pyridine adsorbed on Cu(100), with half a layer of Cl in fourfold hollows (c(2×2)), intact molecule, surface coverage 0.99 nm^-2 by r²SCAN+rVV10 -> shortest nonbonded distance from adsorbate C to surface Cl 3.37 Å